Calculated properties

Task: estimate the harmonic transition-state theory on optB88-vdW//rev-vdW-DF2 result for the reaction Ru(cyclo[C(CH2CH3)CCHCHCH])(EtCp)* → Ru(EtCp)* + cyclo[C(CH2CH3)CCHCHCH]* on Ru(10-15) (remark: the same calculation in rev-vdW-DF2 missed its lab check on barriers; the barrier may be too low, as DFT didn't follow the whole path).
Answer: base-10 logarithm of the forward reaction rate constant in s⁻¹ at 200 °C 0.8, base-10 logarithm of the forward reaction rate constant in s⁻¹ at 300 °C 2.8, base-10 logarithm of the forward reaction rate constant in s⁻¹ at 400 °C 4.2 and 300 °C reverse rate constant per site at unit coverages, log10(k/s⁻¹) 1.1

Q: What does harmonic transition-state theory on r²SCAN+rVV10//rev-vdW-DF2 give for the reaction Al(hfac)* → Al* + hfac* on Rh(211) (hfac: hexafluoroacetylacetonate) (remark: the same calculation in rev-vdW-DF2 missed its lab check on barriers; a much lower path may exist; the slab's lower magnetic state isn't used)?
A: The base-10 logarithm of the forward reaction rate constant in s⁻¹ at 200 °C is -6.2, the base-10 logarithm of the forward reaction rate constant in s⁻¹ at 300 °C is -2.6, the base-10 logarithm of the forward reaction rate constant in s⁻¹ at 400 °C is -0.2 and the 300 °C reverse rate constant per site at unit coverages, log10(k/s⁻¹) is 6.7.

Task: estimate the harmonic transition-state theory on rev-vdW-DF2 result for splitting of Mo(CH3)Cl2* into co-products MoCl2* and CH3* on the (110) face of molybdenum (remark: this method missed its lab check on barriers).
Answer: base-10 logarithm of the forward reaction rate constant in s⁻¹ at 200 °C 12.4, base-10 logarithm of the forward reaction rate constant in s⁻¹ at 300 °C 12.5, base-10 logarithm of the forward reaction rate constant in s⁻¹ at 400 °C 12.5 and 300 °C reverse rate constant per site at unit coverages, log10(k/s⁻¹) 5.7

Task: estimate the harmonic transition-state theory on optB88-vdW//rev-vdW-DF2 result for the dissociation step *Rh(CH2CHCH2)(CO)2 → *Rh(CO)2 + *CH2CHCH2 on the (110) facet of RhAl terminated by both Al and Rh (remark: the same calculation in rev-vdW-DF2 missed its lab check on barriers).
Answer: base-10 logarithm of the forward reaction rate constant in s⁻¹ at 200 °C 8.8, base-10 logarithm of the forward reaction rate constant in s⁻¹ at 300 °C 9.6, base-10 logarithm of the forward reaction rate constant in s⁻¹ at 400 °C 10.2, 300 °C reverse rate constant per site at unit coverages, log10(k/s⁻¹) 6.7 and log10 of the reaction probability per gas-surface collision at 300 °C 0.0

Q: What does harmonic transition-state theory on optB88-vdW//rev-vdW-DF2 give for the reaction SiIOCH3* → CH3O* + SiI* on Si-terminated TaSi2(10-12) (remark: the same calculation in rev-vdW-DF2 missed its lab check on barriers; a pose with a barely broken bond is lower)?
A: The base-10 logarithm of the forward reaction rate constant in s⁻¹ at 200 °C is 12.7, the base-10 logarithm of the forward reaction rate constant in s⁻¹ at 300 °C is 12.8 and the base-10 logarithm of the forward reaction rate constant in s⁻¹ at 400 °C is 12.8.

Q: What does harmonic transition-state theory on r²SCAN+rVV10//rev-vdW-DF2 give for the decomposition of surface-bound CHCO to surface-bound CHC and oxygen adatom on Ir(111) (remark: the same calculation in rev-vdW-DF2 missed its lab check on barriers)?
A: The base-10 logarithm of the forward reaction rate constant in s⁻¹ at 200 °C is -7.9, the base-10 logarithm of the forward reaction rate constant in s⁻¹ at 300 °C is -4.3, the base-10 logarithm of the forward reaction rate constant in s⁻¹ at 400 °C is -1.8 and the 300 °C reverse rate constant per site at unit coverages, log10(k/s⁻¹) is -0.1.

Q: What does harmonic transition-state theory on rev-vdW-DF2 give for the reaction cyclo[CH(Si)CHCHCHCH]* → (Cp)* + Si* on Si-terminated NiSi2(111) (remark: this method missed its lab check on barriers)?
A: The base-10 logarithm of the forward reaction rate constant in s⁻¹ at 200 °C is 5.5, the base-10 logarithm of the forward reaction rate constant in s⁻¹ at 300 °C is 7.1, the base-10 logarithm of the forward reaction rate constant in s⁻¹ at 400 °C is 8.2 and the 300 °C reverse rate constant per site at unit coverages, log10(k/s⁻¹) is 3.8.

Task: estimate the harmonic transition-state theory on RPBE//rev-vdW-DF2 result for the reaction CH3CH2CH2* → CH3CH2CH* + H* on N-terminated ε-TaN(10-11).
Answer: base-10 logarithm of the forward reaction rate constant in s⁻¹ at 200 °C 5.9, base-10 logarithm of the forward reaction rate constant in s⁻¹ at 300 °C 7.2, base-10 logarithm of the forward reaction rate constant in s⁻¹ at 400 °C 8.1 and 300 °C reverse rate constant per site at unit coverages, log10(k/s⁻¹) 1.5

Task: estimate the harmonic transition-state theory on r²SCAN+rVV10//rev-vdW-DF2 result for SiI3OCH(CH3)2(a) → CH3CH(CH3)O(a) + SiI3(a) on the Si-terminated (111) surface of TiSi2 with the C54 structure (remark: the same calculation in rev-vdW-DF2 missed its lab check on barriers; only an estimate, as no saddle converged).
Answer: base-10 logarithm of the forward reaction rate constant in s⁻¹ at 200 °C 3.3, base-10 logarithm of the forward reaction rate constant in s⁻¹ at 300 °C 5.0, base-10 logarithm of the forward reaction rate constant in s⁻¹ at 400 °C 6.1, 300 °C reverse rate constant per site at unit coverages, log10(k/s⁻¹) -1.4 and log10 of the reaction probability per gas-surface collision at 300 °C -6.7

Task: estimate the harmonic transition-state theory on RPBE//rev-vdW-DF2 result for CNH* dissociation to CN* + H* over the hexagonal MoSi2(10-11) surface with Si termination.
Answer: base-10 logarithm of the forward reaction rate constant in s⁻¹ at 200 °C 2.4, base-10 logarithm of the forward reaction rate constant in s⁻¹ at 300 °C 4.3 and base-10 logarithm of the forward reaction rate constant in s⁻¹ at 400 °C 5.7

Task: estimate the harmonic transition-state theory on r²SCAN+rVV10//rev-vdW-DF2 result for AlH3–N(CH3)3 bond cleavage in adsorbed AlH3(N(CH3)3), leaving AlH3* and N(CH3)3*, on the Al/Ir-terminated (110) surface of IrAl (remark: the same calculation in rev-vdW-DF2 missed its lab check on barriers; it probably has a faster way to split).
Answer: base-10 logarithm of the forward reaction rate constant in s⁻¹ at 200 °C 3.4, base-10 logarithm of the forward reaction rate constant in s⁻¹ at 300 °C 5.2, base-10 logarithm of the forward reaction rate constant in s⁻¹ at 400 °C 6.5 and log10 of the reaction probability per gas-surface collision at 300 °C 0.0

Task: estimate the harmonic transition-state theory on rev-vdW-DF2 result for the dissociation step *Al(CH3)BrCl → *AlBrCl + *CH3 on the (111) facet of Al3Sc terminated by both Al and Sc (remark: this method missed its lab check on barriers).
Answer: base-10 logarithm of the forward reaction rate constant in s⁻¹ at 200 °C 2.9, base-10 logarithm of the forward reaction rate constant in s⁻¹ at 300 °C 4.5, base-10 logarithm of the forward reaction rate constant in s⁻¹ at 400 °C 5.6, 300 °C reverse rate constant per site at unit coverages, log10(k/s⁻¹) 7.8 and log10 of the reaction probability per gas-surface collision at 300 °C 0.0

Q: What does harmonic transition-state theory on RPBE//rev-vdW-DF2 give for MoO(NH2)(OH)* rearrangement to MoO(H2O)(NH)* over Mo/N-terminated β-Mo2N(001)?
A: The base-10 logarithm of the forward reaction rate constant in s⁻¹ at 200 °C is 3.7, the base-10 logarithm of the forward reaction rate constant in s⁻¹ at 300 °C is 5.5, the base-10 logarithm of the forward reaction rate constant in s⁻¹ at 400 °C is 6.7 and the lg(k_rev/s⁻¹) at 300 °C is 8.7.

Task: estimate the harmonic transition-state theory on optB88-vdW//rev-vdW-DF2 result for splitting of SiCl3CH3* into co-products CH3* and SiCl3* on the (111) face of copper (remark: the same calculation in rev-vdW-DF2 missed its lab check on barriers; a lower path, on which other bonds change too, may exist; only an estimate, as no saddle converged; further bonds break past the saddle).
Answer: base-10 logarithm of the forward reaction rate constant in s⁻¹ at 200 °C -3.3, base-10 logarithm of the forward reaction rate constant in s⁻¹ at 300 °C -0.3, base-10 logarithm of the forward reaction rate constant in s⁻¹ at 400 °C 1.8, 300 °C reverse rate constant per site at unit coverages, log10(k/s⁻¹) 4.4 and log10 of the reaction probability per gas-surface collision at 300 °C -12.0

Task: estimate the harmonic transition-state theory on RPBE//rev-vdW-DF2 result for the reaction W(N(CH3)2)2* + O* → W(CH3NCH2)(N(CH3)2)* + OH* on W(110).
Answer: log10 of the forward rate constant in site⁻¹ s⁻¹ at 200 °C and unit coverages -6.2, log10 of the forward rate constant in site⁻¹ s⁻¹ at 300 °C and unit coverages -2.9, log10 of the forward rate constant in site⁻¹ s⁻¹ at 400 °C and unit coverages -0.6 and 300 °C reverse rate constant per site at unit coverages, log10(k/s⁻¹) 3.5

Task: estimate the harmonic transition-state theory on optB88-vdW//rev-vdW-DF2 result for the ALD surface step Hf(N(CH3)2)(NH)* → Hf(NH)* + N(CH3)2* on the Hf/N-terminated HfN(100) slab (remark: the same calculation in rev-vdW-DF2 missed its lab check on barriers; the program warned about an electronic state).
Answer: base-10 logarithm of the forward reaction rate constant in s⁻¹ at 200 °C -0.7, base-10 logarithm of the forward reaction rate constant in s⁻¹ at 300 °C 1.7, base-10 logarithm of the forward reaction rate constant in s⁻¹ at 400 °C 3.3 and 300 °C reverse rate constant per site at unit coverages, log10(k/s⁻¹) 8.7

Q: What does harmonic transition-state theory on r²SCAN+rVV10//rev-vdW-DF2 give for the decomposition of surface-bound CH2NH2 to surface-bound CH2NH and hydrogen adatom on Co(0001) (remark: the same calculation in rev-vdW-DF2 missed its lab check on barriers)?
A: The base-10 logarithm of the forward reaction rate constant in s⁻¹ at 200 °C is 4.5, the base-10 logarithm of the forward reaction rate constant in s⁻¹ at 300 °C is 6.0, the base-10 logarithm of the forward reaction rate constant in s⁻¹ at 400 °C is 7.1 and the 300 °C reverse rate constant per site at unit coverages, log10(k/s⁻¹) is 2.4.

Q: What does harmonic transition-state theory on r²SCAN+rVV10//rev-vdW-DF2 give for surface decomposition of RuH(PF3)3* to Ru(PF3)3* + H* on the Al termination of RuAl(100) (remark: the same calculation in rev-vdW-DF2 missed its lab check on barriers)?
A: The base-10 logarithm of the forward reaction rate constant in s⁻¹ at 200 °C is 6.8, the base-10 logarithm of the forward reaction rate constant in s⁻¹ at 300 °C is 8.0, the base-10 logarithm of the forward reaction rate constant in s⁻¹ at 400 °C is 8.8 and the 300 °C reverse rate constant per site at unit coverages, log10(k/s⁻¹) is 4.9.

Task: estimate the harmonic transition-state theory on r²SCAN+rVV10//rev-vdW-DF2 result for the dissociation step *Ti(CH3)(NH2)Cl3 → *Ti(NH2)Cl3 + *CH3 on the (100) facet of TiN terminated by both N and Ti (remark: the same calculation in rev-vdW-DF2 missed its lab check on barriers).
Answer: base-10 logarithm of the forward reaction rate constant in s⁻¹ at 200 °C -0.2, base-10 logarithm of the forward reaction rate constant in s⁻¹ at 300 °C 1.9, base-10 logarithm of the forward reaction rate constant in s⁻¹ at 400 °C 3.4 and 300 °C reverse rate constant per site at unit coverages, log10(k/s⁻¹) -2.6

Task: estimate the harmonic transition-state theory on optB88-vdW//rev-vdW-DF2 result for Al(CH3CH(CH3)O)Cl2* → Al(CH3CH(CH3)O)Cl* + Cl* on the Al-terminated γ-TiAl(110) surface (remark: the same calculation in rev-vdW-DF2 missed its lab check on barriers).
Answer: base-10 logarithm of the forward reaction rate constant in s⁻¹ at 200 °C 9.8, base-10 logarithm of the forward reaction rate constant in s⁻¹ at 300 °C 10.3, base-10 logarithm of the forward reaction rate constant in s⁻¹ at 400 °C 10.7, 300 °C reverse rate constant per site at unit coverages, log10(k/s⁻¹) 12.5 and log10 of the reaction probability per gas-surface collision at 300 °C 0.0